In2AlGa3P6 [Cm] by GFN1-xTB (tight binding) → V/N 24 Å³ per atom
CoNiGe [Pmc21], (1 1 0) face, film thickness 10.0 Å by r2SCAN meta-GGA → total magnetic moment per atom 0.5 μB/atom
L12 Pd3Cu, (1 1 1) face, film thickness 11.0 Å by HSE06 hybrid DFT → calculated bandgap 0.0 eV
powellite (calcium molybdate), (0 0 1) face, film thickness 8.5 Å by WC (remark: doubtful: it includes the strain energy of another functional's geometry) → surface formation energy 0.5 J/m^2
AgZn2AlS4 [I-42m], Sn substituting for Al, 1 in 4 by HSE06 hybrid DFT → calculated largest gap near EF 1.904 eV, calculated gap between the highest occupied and lowest unoccupied levels 0.000 eV
Pb6S5Te [P2/m], Se substituting for Te, 1 in 4 by HSE06 hybrid DFT (remark: doubtful: it includes the strain energy of another functional's geometry) → energy of substitution -0.5 eV
NiBi2 [Pa-3], (110) surface, 9.2 Å film by DFT-LDA (remark: doubtful: it includes the strain energy of another functional's geometry) → surface formation energy 0.8 J/m^2
B5PAs3Sb [R3m] by MS-PBEl → reciprocal of the direction-averaged inverse hole effective mass 0.302 m_e
NbRu2Al [P4/mmm], (1 1 0) face, film thickness 4.4 Å by GGA-PBEsol → surface formation energy 2.5 J/m^2
Bi3SbSe2Te4 [Pm] by HSE06+D3 → formation energy referenced to the R-3m phases of Sb2SeTe2 and Bi2SeTe2 1.710 meV per atom
Zr6IrSb2 [P-62m] by GGA-PBEsol → E_f -0.7 eV atom⁻¹
Mn2ZnO6 [P-31m], (11-20) face, film thickness 9.6 Å by HSE06 hybrid DFT (remark: doubtful: it includes the strain energy of another functional's geometry) → surface formation energy 0.9 J/m^2
B2 PdAl [Pm-3m] by rev-vdW-DF2 (remark: doubtful) → DOS near EF (about ±0.4 eV) 0.337 states/eV per atom
Hf2InN [R3m] by r2SCAN meta-GGA → V/N 17 Å³ per atom
Hf3S2SeTe3 [Cm], Te(S)⁰ center (site 2 of 2), 27-atom host supercell by rVV10 → DOS near EF (about ±0.4 eV) 0.209 states/eV per atom
Ba2Ga2O5 [C2/m] by GGA-PBEsol → me* 0.34 m_e
TaIr2Cu [I4/mmm] by rev-vdW-DF2 (remark: doubtful: it includes the strain energy of another functional's geometry) → E_f -0.4 eV atom⁻¹
CaCuTeF [P4/nmm] by r2SCAN meta-GGA → a-axis lattice constant 4.070 Å, cell length c 9.120 Å, theoretical density 5.500 g/cm³, avg. NN distance rNN 2.517 Å, average distance from Cu to its 8 nearest neighbors 2.762 Å
Ca3Pd2Au7 [C2/m] by GGA-PBEsol (remark: doubtful: it relaxed to a cell whose proportions differ from the given one's by over 8%) → DOS near EF (about ±0.4 eV) 0.369 states/eV per atom, shear modulus (VRH average) 39.03 GPa, Young's modulus (Voigt–Reuss–Hill average) 104.9 GPa, elastic modulus C11 177.4 GPa, elastic modulus C12 87.65 GPa, elastic modulus C13 77.05 GPa
Sr2TeH2 [I4/mmm], (1 0 0) face, film thickness 6.2 Å by GGA-PBEsol → calculated bandgap 0.0 eV
Mg2Pd3Zn [P4/mmm], (1 1 0) face, film thickness 8.4 Å by WC (remark: doubtful: it includes the strain energy of another functional's geometry) → surface formation energy 1.4 J/m^2
LaYScAlO6 [R3] by DFT-LDA (remark: doubtful: it includes the strain energy of another functional's geometry) → E_f -3.6 eV atom⁻¹
Ba4MnNi3As4N2 [P1] by r2SCAN meta-GGA (remark: doubtful: the cell and its end members may not have kept one structure) → formation energy referenced to the C2/m phases of Ba2Ni2As2N and Ba2Mn2As2N -73.46 meV per atom
ordered Mg0.5Zn0.5O [P3m1], V(O)⁰ center (site 4 of 6), 36-atom host supercell by PBE0@PBE → calculated largest gap near EF 2.611 eV, calculated gap between the highest occupied and lowest unoccupied levels 2.611 eV [measured: Mg0.5Zn0.5O (alloy): band gap 4.5 eV (film)]
KGaPo2 [I4/mcm] by HSE06 hybrid DFT → calculated lowest direct band-gap energy E_dir 1.225 eV
V5Pd7 [C2/m], (1 0 0) face, film thickness 12.2 Å by PET-OMat-S (machine-learned potential) → surface formation energy 2.0 J/m^2
Fe2CoNi4 [I4/mmm], (1 1 0) face, film thickness 3.5 Å by r2SCAN meta-GGA → DOS near EF (about ±0.2 eV) 1.030 states/eV per atom, spin polarisation of the electronic states near the Fermi level -70.08 %, largest single-site spin moment (m_max) 3.261 Bohr magnetons
FrSrF3 [Pm-3m], V(Sr)⁰ center, 35-atom supercell, referenced to the pure elements by r2SCAN+rVV10 → energy of formation 14.7 eV
In6AlP7 [R3m] by r2SCANh → calculated largest gap near EF 1.746 eV, calculated gap between the highest occupied and lowest unoccupied levels 1.746 eV
WIr8 [I4/mmm], (0 0 1) face, film thickness 7.7 Å by DFT-LDA → DOS near EF (about ±0.2 eV) 1.275 states/eV per atom
Rb3OI [Pm-3m], S(I) center, substitution level 1/8 by r2SCAN+D4 → energy of substitution 1.1 eV
Sr2PtSn6 [P-3m1], (0001) face, film thickness 18.0 Å by HSE06 hybrid DFT (remark: doubtful: the cells may differ in a second way, such as a distortion that only some of them made, so their differences needn't come from the stated change) → DOS near EF (about ±0.2 eV) 0.523 states/eV per atom